DFT results

PET-OMAD-S (machine-learned potential) predicts that a LiCuClBr(11-20) slab [P3m1] (film 7.8 angstroms in thickness) has a surface energy per unit area of 0.1 J m-2.

LDA gives a SnSeS(110) slab [Imma] (film 5.4 angstroms in thickness) (remark: doubtful: it includes the strain energy of another functional's geometry) a surface energy per unit area of 0.4 J m-2.

PBE gives an ordered Sc0.6Al0.4N(100) slab [C2/m] (film 17.6 angstroms in thickness) (remark: doubtful: it includes the strain energy of another functional's geometry) a surface energy per unit area of 3.0 J m-2.

PET-MAD-S 1.6 (machine-learned potential) gives a calcium hydride chloride(11-20) slab [P63/mmc] (film 3.8 angstroms in thickness) a surface energy per unit area of 0.5 J m-2.

WC gives a WTiO4(100) slab [I-4m2] (film 5.8 angstroms in thickness) (remark: doubtful: it includes the strain energy of another functional's geometry) a surface energy per unit area of 1.6 J m-2.

PBE gives a C7Si(11-20) slab [P3m1] (film 4.0 angstroms in thickness) (remark: doubtful: it includes the strain energy of another functional's geometry) a surface energy per unit area of 2.4 J m-2.

PBE gives a CoNiSi4(11-20) slab [R-3m] (film 7.6 angstroms in thickness) a surface energy per unit area of 1.5 J m-2.

r2SCAN predicts that the (110) surface of NiSi2 [Fm-3m] (15.2 Å film) has a surface energy per unit area of 1.2 J m-2.

PBE gives the (010) surface of Nb2WMo [Cmm2] (6.9 Å film) a surface energy per unit area of 2.7 J m-2.

LDA predicts that a cadmium tin arsenide(11-20) slab [R-3m] (film 8.0 angstroms in thickness) (remark: doubtful: it includes the strain energy of another functional's geometry) has a surface energy per unit area of 0.7 J m-2.

PBE gives a HfTi2(110) slab [C2/m] (film 8.8 angstroms in thickness) a surface energy per unit area of 1.8 J m-2.

PBEsol predicts that a disilicon dinitride oxide(110) slab [Cmc21] (film 9.4 angstroms in thickness) has a surface energy per unit area of 1.9 J m-2.

PW91 predicts that the (001) surface of rock-salt PbSe [Fm-3m] (15.5 Å film) (remark: doubtful: it includes the strain energy of another functional's geometry) has a surface energy per unit area of 0.2 J m-2.

r2SCAN gives the (100) surface of NbWCr2N2 [P4/nmm] (4.5 Å film) (remark: doubtful: it includes the strain energy of another functional's geometry) a surface energy per unit area of 3.1 J m-2.

PBE+D3 gives a pyrite copper disulfide(001) slab (film 5.7 angstroms in thickness) (remark: doubtful: it includes the strain energy of another functional's geometry) a surface energy per unit area of 0.5 J m-2.

PBEsol predicts that an ordered Hf0.5Zr0.5O2(100) slab [C2/m] (film 5.9 angstroms in thickness) (remark: doubtful: it includes the strain energy of another functional's geometry) has a surface energy per unit area of 1.1 J m-2.